Simulation summary

PdTeI2 [P-1] by HSE06 + spin-orbit coupling => intrinsic S at T = 300 K (DOS scattering model) -325 uV/K, intrinsic S at T = 600 K (DOS scattering model) -227 uV/K, intrinsic S at T = 900 K (DOS scattering model) -186 uV/K
pyrite-type RuS₂, free holes by HSE06 + spin-orbit coupling => S at carrier concentration 1e+18 cm⁻³ and T = 300 K 803 uV/K, S at carrier concentration 1e+19 cm⁻³ and T = 300 K 605 uV/K, S at carrier concentration 1e+20 cm⁻³ and T = 300 K 409 uV/K, S at carrier concentration 1e+21 cm⁻³ and T = 300 K 223 uV/K
tetragonal Ir₄YB₄ [P4₂/n], free holes by r²SCAN + spin-orbit coupling (remark: The undoped crystal's own electrons and holes change the coefficient by 10 μV/K or more up to 10²¹ per cm³ at 300 K, up to 10²¹ at 600 K and up to 10²¹ at 900 K, and the second set's often at heavier doping and lower temperature too. Those values hang on the overlap, and on giving electrons and holes the same relaxation time. r2SCAN can close a real gap. HSE06 gives these bands no gap) => maximum PF/τ at 300 K 0.82 ×10¹⁰ W/(m K² s), maximum PF/τ at 600 K 1.0 ×10¹⁰ W/(m K² s), maximum PF/τ at 900 K 1.6 ×10¹⁰ W/(m K² s)
hexagonal ZnPdHo [P6̄2m] by r2SCAN meta-GGA => Ho RMS displacement per axis at 298 K 0.095 angstrom, Pd RMS displacement per axis at 298 K 0.104 angstrom, Zn RMS displacement per axis at 298 K 0.111 angstrom
β-InSe [P63/mmc] by r2SCAN meta-GGA => hole Fröhlich polaron binding energy 15 meV, electron polaron binding energy (Fröhlich model) 7 meV
6R-PbI2 [R-3m], electrons by r²SCAN + spin-orbit coupling => S at carrier concentration 1e+18 cm⁻³ and T = 600 K -554 uV/K, S at carrier concentration 1e+19 cm⁻³ and T = 600 K -357 uV/K, S at carrier concentration 1e+20 cm⁻³ and T = 600 K -171 uV/K, S at carrier concentration 1e+21 cm⁻³ and T = 600 K -36 uV/K
monoclinic InPO₄·2H₂O by r2SCAN meta-GGA => In RMS displacement per axis at 0 K 0.036 angstrom, H RMS displacement per axis at 0 K 0.136 angstrom, P RMS displacement per axis at 0 K 0.041 angstrom, O RMS displacement per axis at 0 K 0.064 angstrom
rhombohedral Ni₇Ca₃B₂ [R3̄m] by r2SCAN meta-GGA => Ca RMS displacement per axis at 0 K 0.050 angstrom, Ni RMS displacement per axis at 0 K 0.041 angstrom, B RMS displacement per axis at 0 K 0.059 angstrom